(100) facet of HfF4, ligand transfer F* + Al(C2H5)3 → C2H5* + AlF(C2H5)2, which hands C2H5 to a top Hf atom (originally bonded to 6 F), A = 1.52 nm² per surface cell
functional: r²SCAN+rVV10
carbon-hafnium distance in the transition-state geometry, for the bond that forms: 2.21 Å
aluminum-fluorine distance in the transition-state geometry, for the bond that forms: 1.76 Å
interatomic Al-C distance in the activated complex (bond cleaved by the reaction): 2.89 Å
interatomic F-Hf distance in the activated complex (bond cleaved by the reaction): 2.15 Å
lower bound on ν‡, the imaginary frequency at the saddle point: 80 cm^-1